Relaxed structures from a DFT study of Ga on P's site at the P core of the 30° Shockley partial in BP (F-43m)

They can include metastable forms and reference structures, such as a clean host or a free molecule. Learned potentials proposed many of the starting structures, and made any amorphous part.

The defect in the dipole's cell (B288GaP287, charge -1, net moment 1 μB), relaxed in r2SCAN:
576
Lattice="17.1489 -15.7539 0.7958 16.2748 15.7539 -0.6512 0 0 12.8304" pbc="T T T"
P 10.004 7.535 -0.247
B 11.876 8.187 -0.156
B 22.997 8.194 -0.195
P 13.768 4.906 -0.103
P 19.335 4.911 -0.083
B 15.623 5.561 -0.082
B 21.173 5.574 -0.125
P 15.608 7.526 -0.094
P 21.157 7.529 -0.134
B 17.462 8.179 -0.089
P 17.471 10.143 -0.067
P 11.893 10.164 -0.136
B 13.768 10.806 -0.075
B 19.321 10.797 -0.084
P 17.543 2.289 -0.015
B 13.814 2.941 -0.049
B 19.377 2.95 -0.039
P 13.815 12.774 -0.011
P 19.355 12.762 -0.034
B 15.688 13.43 0.014
P 10.294 -0.366 0.121
P 15.791 -0.334 0.083
B 12.114 0.308 0.07
B 17.621 0.324 0.064
B 10.365 -2.343 0.236
B 21.47 -2.28 0.212
P 23.419 -5.55 0.361
B 8.59 -5.03 0.386
B 25.289 -4.865 0.449
P 8.572 -3.109 0.371
P 25.293 -2.861 0.408
P 6.724 -5.62 0.471
B 4.92 -2.325 0.576
B 27.209 -2.254 0.73
P 4.945 -0.323 0.724
B 3.154 0.329 0.806
P 32.961 -0.336 0.93
B 31.146 0.334 0.972
P 3.358 2.307 0.962
B 5.256 2.965 1.038
P 27.365 -0.284 1.09
P 5.3 4.927 1.107
B 27.599 3.022 1.229
P 27.62 4.963 1.258
B 7.186 5.548 1.253
B 9.068 8.21 1.323
P 9.135 2.228 1.426
P 25.768 2.395 1.412
P 10.959 4.895 1.422
B 23.935 5.609 1.375
P 23.925 7.55 1.381
B 10.993 2.922 1.488
B 22.141 2.968 1.505
P 16.559 4.906 1.531
P 22.106 4.927 1.466
B 12.821 5.559 1.481
B 18.405 5.562 1.521
P 12.812 7.53 1.465
P 18.387 7.522 1.511
B 14.676 8.181 1.506
B 20.232 8.176 1.482
P 14.69 10.149 1.529
P 20.234 10.132 1.5
B 16.551 10.801 1.547
B 20.405 0.333 1.641
P 14.761 2.285 1.579
P 20.317 2.297 1.564
B 16.604 2.943 1.577
P 16.592 12.767 1.605
B 18.448 13.427 1.599
B 16.822 -12.772 1.748
P 7.633 -0.543 1.668
P 13.021 -0.345 1.705
P 18.575 -0.329 1.671
P 24.075 -0.275 1.668
B 9.357 0.282 1.721
B 14.853 0.321 1.676
P 14.966 -13.435 1.755
P 16.867 -10.808 1.807
B 18.728 -10.154 1.824
P 18.745 -8.187 1.848
B 15.036 -7.531 1.843
P 15.022 -5.571 1.831
B 16.866 -4.914 1.821
P 11.284 -2.978 1.843
P 16.823 -2.951 1.774
B 13.111 -2.308 1.785
B 18.666 -2.293 1.772
B 13.187 -10.141 1.854
P 13.192 -8.187 1.871
B 20.608 -7.534 1.889
P 20.601 -5.564 1.871
B 11.322 -4.939 1.885
B 22.462 -4.901 1.93
P 22.431 -2.928 1.863
B 24.283 -2.233 1.922
P 24.353 -8.214 2.028
B 9.502 -7.568 1.971
P 9.495 -5.628 1.978
B 7.651 -2.439 1.987
B 25.762 0.535 1.987
P 26.232 -5.551 2.097
B 5.799 -4.974 2.099
P 5.814 -3.028 2.132
B 28.115 -4.922 2.253
P 28.153 -2.95 2.321
B 5.994 0.296 2.321
B 30.055 -2.314 2.396
P 2.251 -0.34 2.386
B 0.437 0.331 2.428
P 30.241 -0.335 2.561
B 28.463 0.336 2.637
P 6.203 2.259 2.634
P 28.513 2.33 2.777
B 8.123 2.864 2.937
P 8.129 4.866 2.902
B 26.701 5.613 2.883
B 24.839 3.115 2.978
P 24.841 5.015 2.973
B 10.002 5.546 2.991
P 10.004 7.536 2.961
B 23.002 8.183 3.013
P 11.959 2.27 3.137
P 23.056 2.334 3.113
P 13.767 4.905 3.105
P 19.34 4.909 3.124
B 15.622 5.56 3.126
B 21.178 5.571 3.082
P 15.608 7.525 3.113
P 21.16 7.526 3.073
B 11.875 8.188 3.054
B 17.462 8.178 3.118
P 17.471 10.143 3.14
P 11.891 10.166 3.075
B 13.765 10.807 3.136
B 19.323 10.796 3.123
B 23.09 0.355 3.218
P 17.549 2.289 3.191
B 13.81 2.939 3.159
B 19.384 2.948 3.167
P 13.809 12.775 3.202
P 19.358 12.761 3.174
B 15.68 13.43 3.227
P 17.723 -13.438 3.343
P 15.807 -0.333 3.285
P 21.304 -0.316 3.28
B 12.072 0.307 3.303
B 17.639 0.325 3.267
B 14.072 -12.763 3.386
B 19.596 -12.775 3.367
P 14.102 -10.802 3.437
P 19.648 -10.81 3.431
B 15.951 -10.149 3.42
P 15.962 -8.186 3.442
B 17.815 -7.532 3.447
P 17.803 -5.568 3.434
B 14.092 -4.92 3.435
P 14.051 -2.959 3.39
P 19.613 -2.949 3.401
B 15.885 -2.297 3.366
B 21.458 -2.28 3.422
P 10.236 -0.371 3.363
B 21.522 -10.16 3.492
P 10.43 -8.205 3.549
P 21.543 -8.188 3.511
B 12.268 -7.538 3.487
P 12.255 -5.584 3.476
B 19.655 -4.913 3.455
B 10.351 -2.332 3.452
B 23.416 -7.539 3.599
P 23.421 -5.55 3.567
B 8.563 -4.972 3.599
P 8.541 -3.017 3.594
P 25.305 -2.874 3.609
P 6.721 -5.622 3.679
B 25.294 -4.871 3.654
B 4.935 -2.344 3.784
B 27.233 -2.266 3.919
P 5.051 -0.362 3.91
B 25.797 0.531 3.874
B 3.227 0.323 3.983
P 27.474 -0.298 4.189
P 32.934 -0.336 4.162
B 31.116 0.334 4.208
P 3.37 2.305 4.162
B 5.267 2.946 4.233
P 5.306 4.919 4.307
B 27.614 3.026 4.407
P 25.792 2.389 4.477
P 27.626 4.963 4.456
B 7.188 5.549 4.46
B 9.068 8.212 4.531
P 9.114 2.226 4.641
P 10.955 4.892 4.63
B 23.934 5.61 4.608
P 23.925 7.55 4.606
B 10.987 2.916 4.695
B 22.137 2.969 4.723
P 16.561 4.906 4.737
P 22.104 4.928 4.683
B 12.82 5.556 4.689
B 18.406 5.561 4.727
P 12.812 7.528 4.672
P 18.387 7.521 4.717
B 14.677 8.179 4.713
B 20.231 8.174 4.689
P 14.691 10.147 4.736
P 20.23 10.128 4.71
P 24.18 -0.269 4.764
P 14.767 2.286 4.783
P 20.314 2.297 4.78
B 16.608 2.944 4.782
B 16.553 10.8 4.754
P 16.594 12.766 4.811
B 18.451 13.425 4.803
P 13.048 -0.343 4.895
P 18.568 -0.329 4.894
B 14.87 0.322 4.873
B 20.39 0.333 4.871
P 14.959 -13.435 4.97
B 16.817 -12.771 4.962
P 16.865 -10.807 5.017
B 18.726 -10.151 5.034
B 15.038 -7.531 5.05
P 15.023 -5.571 5.039
B 16.867 -4.914 5.029
P 11.294 -2.982 5.043
P 16.823 -2.952 4.982
B 13.119 -2.308 4.987
B 18.664 -2.293 4.982
B 9.274 0.275 4.975
B 13.19 -10.14 5.058
P 13.194 -8.187 5.077
P 18.745 -8.184 5.056
B 20.608 -7.53 5.098
P 20.604 -5.559 5.079
B 11.325 -4.942 5.086
B 22.468 -4.896 5.135
P 22.441 -2.92 5.067
B 24.306 -2.225 5.113
P 24.352 -8.213 5.236
B 9.503 -7.571 5.167
P 9.497 -5.632 5.165
P 26.229 -5.549 5.307
B 5.796 -4.984 5.31
B 7.626 -2.434 5.263
P 5.797 -3.041 5.357
B 28.11 -4.917 5.465
P 28.143 -2.94 5.538
B 30.038 -2.309 5.611
P 2.283 -0.341 5.57
B 0.467 0.331 5.617
B 5.905 0.311 5.567
P 7.611 -0.54 5.664
P 30.151 -0.325 5.797
B 28.309 0.359 5.875
P 6.185 2.271 5.854
P 28.466 2.336 5.99
P 8.126 4.871 6.112
B 26.707 5.6 6.088
B 8.12 2.874 6.15
B 24.901 2.961 6.178
P 24.873 4.933 6.175
B 10.002 5.547 6.199
P 10.004 7.536 6.168
B 22.996 8.191 6.221
P 11.97 2.275 6.339
P 23.081 2.314 6.315
P 13.77 4.907 6.312
P 19.336 4.911 6.332
B 15.624 5.561 6.333
B 21.173 5.573 6.291
P 15.608 7.525 6.321
P 21.157 7.527 6.282
B 11.876 8.187 6.26
B 17.462 8.178 6.326
P 17.469 10.141 6.349
P 11.893 10.164 6.28
B 13.768 10.806 6.34
B 19.319 10.793 6.332
B 23.225 0.359 6.399
P 17.545 2.289 6.4
B 13.818 2.943 6.364
B 19.379 2.95 6.375
P 13.814 12.773 6.404
P 19.343 12.757 6.385
B 15.686 13.43 6.43
P 17.732 -13.438 6.546
P 10.335 -0.368 6.549
P 15.801 -0.333 6.494
P 21.376 -0.318 6.468
B 12.131 0.311 6.482
B 17.627 0.325 6.477
B 14.049 -12.769 6.597
B 19.603 -12.777 6.571
P 14.094 -10.805 6.646
P 19.651 -10.811 6.635
B 15.946 -10.15 6.629
P 15.96 -8.187 6.65
P 17.804 -5.566 6.641
B 14.091 -4.922 6.641
P 14.051 -2.961 6.597
P 19.618 -2.944 6.607
B 15.884 -2.298 6.573
B 21.47 -2.28 6.627
B 21.526 -10.167 6.697
P 21.545 -8.19 6.716
B 12.267 -7.542 6.693
B 17.814 -7.531 6.655
P 12.254 -5.586 6.683
B 19.657 -4.91 6.662
B 10.37 -2.346 6.652
P 10.427 -8.209 6.753
B 23.416 -7.538 6.807
P 23.418 -5.549 6.776
B 8.584 -5.03 6.793
P 8.581 -3.116 6.79
P 25.292 -2.861 6.823
P 6.722 -5.626 6.886
B 25.289 -4.865 6.864
B 4.908 -2.346 6.996
B 27.209 -2.254 7.145
P 4.957 -0.35 7.138
B 3.169 0.332 7.21
P 32.953 -0.336 7.344
B 31.141 0.335 7.386
P 3.36 2.311 7.378
P 27.363 -0.284 7.506
B 5.263 2.951 7.454
P 5.303 4.922 7.519
B 27.599 3.021 7.645
P 27.621 4.962 7.673
B 7.187 5.551 7.67
B 9.069 8.211 7.738
P 9.144 2.238 7.841
P 25.767 2.394 7.827
P 10.962 4.9 7.837
B 23.935 5.608 7.789
P 23.926 7.548 7.795
B 11.003 2.928 7.9
B 22.141 2.967 7.92
P 16.561 4.907 7.946
P 22.106 4.926 7.882
B 12.824 5.561 7.896
B 18.406 5.562 7.936
P 12.814 7.532 7.88
P 18.388 7.523 7.926
B 14.677 8.182 7.921
B 20.233 8.177 7.898
P 14.69 10.149 7.945
P 20.234 10.132 7.917
P 7.678 -0.543 8.035
P 14.765 2.286 7.992
P 20.317 2.297 7.98
B 16.607 2.944 7.991
B 16.551 10.801 7.963
P 16.591 12.767 8.022
B 18.447 13.427 8.016
P 13.047 -0.345 8.11
P 18.576 -0.329 8.086
P 24.074 -0.275 8.083
B 9.395 0.29 8.121
B 14.869 0.322 8.085
B 20.406 0.333 8.057
P 14.964 -13.434 8.17
B 16.819 -12.771 8.163
P 16.866 -10.807 8.222
B 18.727 -10.152 8.24
P 15.023 -5.571 8.246
B 16.867 -4.914 8.236
P 16.825 -2.951 8.189
B 13.121 -2.31 8.195
B 18.667 -2.293 8.187
B 13.187 -10.142 8.269
P 13.192 -8.187 8.286
P 18.744 -8.186 8.263
B 15.037 -7.531 8.258
B 20.607 -7.532 8.304
P 20.601 -5.562 8.286
B 11.327 -4.945 8.295
B 22.462 -4.901 8.345
P 11.297 -2.984 8.256
P 22.43 -2.928 8.279
B 24.282 -2.233 8.338
P 24.352 -8.211 8.444
B 9.505 -7.575 8.377
P 9.501 -5.638 8.38
B 7.657 -2.443 8.386
B 25.761 0.535 8.403
P 26.232 -5.551 8.512
B 5.802 -4.976 8.515
P 5.813 -3.028 8.553
B 28.115 -4.922 8.668
P 28.153 -2.949 8.736
B 6.023 0.295 8.717
B 30.054 -2.314 8.812
P 2.25 -0.339 8.791
B 0.435 0.332 8.832
P 30.239 -0.334 8.976
B 28.462 0.336 9.053
P 6.213 2.261 9.052
P 28.512 2.331 9.193
P 8.132 4.869 9.317
B 26.701 5.614 9.298
B 8.133 2.868 9.354
B 24.839 3.115 9.394
P 24.841 5.016 9.389
B 10.005 5.549 9.406
P 10.005 7.538 9.376
B 23.004 8.183 9.427
P 23.056 2.335 9.529
P 13.768 4.907 9.52
P 19.34 4.91 9.54
B 15.624 5.561 9.541
B 21.179 5.571 9.497
P 15.609 7.526 9.529
P 21.16 7.527 9.489
B 11.876 8.189 9.469
B 17.463 8.18 9.533
P 11.891 10.167 9.49
B 19.326 10.799 9.538
B 23.09 0.355 9.634
P 11.962 2.273 9.55
P 17.549 2.289 9.607
B 13.815 2.941 9.573
B 19.384 2.948 9.582
P 17.473 10.145 9.555
B 13.766 10.808 9.551
P 13.809 12.775 9.617
P 19.364 12.766 9.591
B 15.681 13.431 9.643
P 15.809 -0.333 9.702
P 21.303 -0.316 9.696
B 12.104 0.308 9.69
B 17.641 0.325 9.683
P 17.721 -13.437 9.755
B 14.072 -12.762 9.801
B 19.594 -12.774 9.783
P 19.648 -10.809 9.844
B 15.95 -10.148 9.836
P 17.802 -5.567 9.85
B 14.093 -4.921 9.849
P 14.053 -2.96 9.805
P 19.613 -2.948 9.817
B 15.887 -2.297 9.781
B 21.458 -2.279 9.838
P 10.279 -0.371 9.76
P 14.102 -10.802 9.853
B 21.522 -10.161 9.904
P 15.962 -8.185 9.858
P 21.543 -8.188 9.923
B 12.269 -7.538 9.901
B 17.814 -7.531 9.863
P 12.256 -5.584 9.892
B 19.655 -4.912 9.871
B 10.367 -2.337 9.858
P 10.43 -8.203 9.962
B 23.416 -7.538 10.014
P 23.42 -5.55 9.983
B 8.575 -4.987 9.988
P 8.559 -3.033 9.995
P 25.304 -2.873 10.024
P 6.725 -5.621 10.093
B 25.294 -4.871 10.069
B 4.942 -2.33 10.205
B 27.233 -2.266 10.335
P 5.056 -0.343 10.336
B 25.797 0.531 10.29
B 3.222 0.325 10.373
P 27.475 -0.298 10.605
P 32.937 -0.336 10.574
B 31.118 0.334 10.621
P 3.371 2.304 10.572
B 5.267 2.953 10.648
P 5.306 4.922 10.717
B 27.614 3.028 10.823
P 25.792 2.39 10.893
P 27.625 4.966 10.873
B 7.189 5.548 10.875
B 9.068 8.212 10.947
P 10.957 4.897 11.045
B 23.934 5.611 11.023
P 23.926 7.553 11.021
P 9.116 2.223 11.05
B 10.993 2.924 11.109
B 22.137 2.97 11.139
P 22.104 4.929 11.098
B 12.823 5.558 11.104
B 18.406 5.561 11.143
P 12.813 7.53 11.087
P 18.387 7.522 11.133
B 14.678 8.18 11.128
B 20.232 8.175 11.104
P 20.233 10.131 11.125
P 24.18 -0.269 11.179
P 14.763 2.286 11.199
P 20.313 2.298 11.196
B 16.607 2.943 11.198
P 16.56 4.906 11.153
P 14.692 10.148 11.151
B 16.554 10.801 11.169
P 16.597 12.767 11.225
B 18.454 13.428 11.218
P 13.04 -0.344 11.312
P 18.565 -0.329 11.311
B 9.4 0.301 11.317
B 14.866 0.322 11.289
B 20.389 0.333 11.288
P 14.96 -13.435 11.385
B 16.817 -12.771 11.376
P 16.865 -10.807 11.431
B 18.726 -10.152 11.449
B 16.866 -4.914 11.445
P 16.822 -2.951 11.399
B 13.119 -2.309 11.402
B 18.663 -2.293 11.398
B 13.189 -10.139 11.474
P 13.193 -8.185 11.494
P 18.745 -8.185 11.471
B 15.037 -7.53 11.466
B 20.608 -7.531 11.512
P 15.021 -5.57 11.455
P 20.604 -5.56 11.494
B 11.326 -4.941 11.501
P 11.293 -2.981 11.461
P 22.441 -2.92 11.482
B 24.306 -2.225 11.528
B 9.503 -7.567 11.581
P 9.496 -5.626 11.579
B 22.468 -4.896 11.551
B 7.674 -2.543 11.634
P 24.353 -8.213 11.651
P 26.23 -5.549 11.722
B 5.799 -4.978 11.724
P 5.822 -3.022 11.766
B 28.11 -4.917 11.88
P 28.144 -2.94 11.953
B 30.039 -2.309 12.026
Ga 7.578 -0.508 12.034
P 2.288 -0.338 11.982
B 0.471 0.331 12.026
B 5.792 0.393 11.992
P 30.155 -0.324 12.211
B 28.312 0.359 12.29
P 6.162 2.279 12.272
P 28.468 2.336 12.405
P 8.127 4.863 12.525
B 26.706 5.604 12.505
B 8.112 2.861 12.563
B 24.901 2.963 12.593
P 24.873 4.935 12.591
B 10.001 5.546 12.614
P 23.081 2.315 12.73
B 23.225 0.359 12.815
P 11.963 2.273 12.757
P 21.376 -0.318 12.884
P 17.734 -13.439 12.959
B 14.051 -12.769 13.012
B 19.604 -12.778 12.984
P 19.652 -10.812 13.049
B 15.947 -10.151 13.044
P 14.045 -2.959 13.015
P 19.618 -2.945 13.022
B 15.88 -2.298 12.99
P 14.094 -10.805 13.062
B 21.526 -10.167 13.11
P 15.96 -8.187 13.065
P 21.545 -8.191 13.13
B 12.266 -7.539 13.11
B 17.814 -7.531 13.07
P 12.25 -5.583 13.101
P 17.803 -5.567 13.057
B 14.088 -4.92 13.059
B 19.658 -4.911 13.077
P 10.424 -8.202 13.171
B 23.416 -7.539 13.222
